Calculated properties

| compound | system | theory | isotropic HFCC for ¹³C [MHz] | b(¹³C) (where A∥ = a + 2b) [MHz] | local spin population from Voronoi analysis [electrons] | l = 0 projected spin population in the atom's PAW sphere [electrons] | p-projected spin magnetization within the atom's PAW sphere [electrons] |
|---|---|---|---|---|---|---|---|
| 4H-silicon carbide | silver-for-silicon substitution, 4H polytype, charge -2, spin 1/2, on the hexagonal site of Si, about C1 symmetry, nucleus: C with 3 Si at 1.81 to 1.84 Å and 1 Ag at 2.15 Å, with the most spin | hybrid DFT (HSE06) | 40.5 | 30.1 | 0.309 | 0.011 | 0.168 |